PET-OMAD-S+D3(BJ) (machine-learned potential) gives the (10-10) surface of wurtzite GaAs (space group P63mc) (10.3 Å film) an E_surf of 0.85 J/m^2. Measurements on GaAs (F-43m) find a surface energy of 0.76 J/m² (single crystal, (110) face, double cantilever beam).